atomic I on Pt(111) by rev-vdW-DF2 → shortest bond from adsorbate I to surface Pt 2.67 Å
substitutionally Ti-doped Zn₂SnO₄ (P₄₁₂₂) (25% of Sn sites, 3.1×10²¹ cm⁻³), periodic array of neutral dopants, at the undoped r2SCAN lattice, no spin-orbit coupling by r²SCAN (remark: the same calculation in HSE06 missed its lab check) → computed change in the band gap on doping (between the host-like band edges) 0.331 eV
N on O's site near the interface of amorphous Al2O3 on amorphous In3GaZn2O8, 0.1 Å into the amorphous In3GaZn2O8 from interface 1 by HISS (remark: one site in one model; the glass itself may hold the carrier; includes a wider rearrangement of the stack; an unsure charge correction; its depth differs with its charge; the same calculation in HSE06 missed its lab check) → transition level above valence band of amorphous In3GaZn2O8 (+4/+3) 2.38 eV, transition level above valence band of amorphous In3GaZn2O8 (+4/-1) 2.60 eV, transition level above valence band of amorphous In3GaZn2O8 (+3/-1) 2.66 eV
NiAl (110) (bare starting surface, added chlorine coverage 8.7 nm⁻²), recoil ejection of Cl from the surface, kick along the outward normal to the Cl atom, which has 1 Cl-Ni and 2 Cl-Al bonds to the surface and is outermost, 0.92 nm² cell at 0 K, one trajectory after a recoil of 3.829 eV by r2SCAN molecular dynamics (remark: the fragment may still share charge with the slab where its flight was stopped) → magnetic moment within the Cl's atomic spheres (at 13.2 fs) 0.00 μB, magnetic moment within the Cl's atomic spheres (at 24.57 fs) 0.00 μB, magnetic moment within the Cl's atomic spheres (at 40.43 fs) 0.00 μB, magnetic moment within the Cl's atomic spheres (at 55.98 fs) 0.00 μB, magnetic moment within the Cl's atomic spheres (at 78.04 fs) 0.00 μB, magnetic moment within the Cl's atomic spheres (at 101.41 fs) 0.36 μB
clean GaAs(001)-c(4×4)β, strained by −3.0% in its plane, neutral Sb atom on As's site, 1.20 nm² cell by r2SCAN+rVV10 → mean length of the Sb atom's bonds to the host (in the top atomic layer) 2.69 Å, mean length of the Sb atom's bonds to the host (in the second atomic layer (a fourfold site next to two anions)) 2.63 Å, mean length of the Sb atom's bonds to the host (in the second atomic layer (a threefold site next to one anion)) 2.64 Å, mean length of the Sb atom's bonds to the host (in the fourth atomic layer) 2.60 Å, mean length of the Sb atom's bonds to the host (in the sixth atomic layer) 2.56 Å, mean length of the Sb atom's bonds to the host (in the eighth atomic layer) 2.56 Å
α-Al2O3 (R-3c), C on O's site next to Hf on Al's site, charge -1 by r²SCAN → Bader charge of O (one atom 3.1 Å from the defect's centre, the higher in value of 2 sorts there) -1.61 e, Bader charge of O (mean over 2 atoms 3.2 Å from the defect's centre) -1.68 e, Bader charge of O (one atom 3.6 Å from the defect's centre) -1.68 e, Bader charge of O (one atom 3.7 Å from the defect's centre) -1.68 e
PtAl₂ (platinum dialuminide) (Fm3̄m), freestanding 1.08-nm-thick (100)-oriented thin film, 7 atomic layers, both faces Al-terminated, 300 K, current along [011] by r²SCAN (remark: not checked against measurements) → ballistic conductance per width (Fermi level shifted by -0.2 eV) 10.4 G₀/nm, ballistic conductance per width (Fermi level shifted by -0.1 eV) 10.5 G₀/nm, ballistic conductance per width (Fermi level shifted by +0.1 eV) 8.50 G₀/nm, ballistic conductance per width (Fermi level shifted by +0.2 eV) 8.89 G₀/nm
shorted capacitor of wurtzite Al₀.₆₇Sc₀.₃₃N (0001) on Mo(110) and under W(110), 8 cation planes thick, ordered alloy with zigzag chains of the rarer cation, bcc Mo and bcc W strained to fit the film, abrupt single-domain model, polarized away from the top interface by RPBE on r2SCAN+rVV10 geometries (remark: the same calculation in HSE06 missed its lab check) → electron barrier (interface that the polarization points away from) 0.83 eV, electron barrier (interface that the polarization points toward) 1.26 eV, hole barrier (interface that the polarization points away from) 2.17 eV, hole barrier (interface that the polarization points toward) 1.73 eV
H diffusion along the Σ11 (113)[1-10] symmetric tilt grain boundary in fcc Au by RPBE (remark: the same calculation in r2SCAN missed its lab check) → energy of the substitutional H above the most stable state of H there 0.22 eV, energy of the interstitial H above the most stable state of H there 0.00 eV
diamond cubic elemental silicon, point defect O_Si, net spin 0 μB at charge 0 and 1 μB at charge -1 by r²SCAN (remark: it has rearranged away from the named sites; such values missed their lab check) → emission width at 0 K (hole capture at charge -1) 0.10 eV
amorphous Si3N4 with 4.3 F and 4.3 NH per nm², etch step (*N)3SiF + CH3F(g) → (*N)2SiF2 + *N(CH3) (CH3F breaking the Si-N back bond), at the Si that starts bonded to F at 1.58, N at 1.73, N at 1.77 and N at 1.80 Å, whose 1.80 Å bond breaks, 1.16 nm² cell by rev-vdW-DF2//r2SCAN+rVV10 (remark: r2SCAN+rVV10 missed its lab check on barriers; a lower path may exist; a structure isn't fully relaxed; its edge-sharing tetrahedra may be unusually reactive; one patch of a glass that a learned potential made; one site of one small amorphous model; the surface is metastable, as it has a lower form) → activation barrier (from the adsorbed state) 2.25 eV, transition-state energy (relative to the separated reactants) 1.88 eV, reverse barrier 2.89 eV, overall barrier (largest rise from any state to a later one) 2.25 eV
a-Ga-Zn-O (cation ratio Ga:Zn = 2:1), O atom (neighbours Ga at 1.80 Å (which has 4 O), Ga at 1.85 Å (3 O), Zn at 1.91 Å (4 O); 2.83 Å from the defect) at an O vacancy holding two H (charge 0; as two H on metals; the missing O was bonded to 3 Ga; nearest metals Ga at 1.8 Å, Ga at 2.1 Å, Ga at 2.2 Å, Zn at 3.4 Å and Ga at 3.5 Å) by r²SCAN (remark: not checked against measurements; a learned potential made the glass; with the core hole its sign may differ) → initial-state O 1s binding-energy shift (relative to its element's mean in the defect-free film) -0.59 eV, initial-state O 1s binding-energy shift (relative to the same atom without the defect) -0.45 eV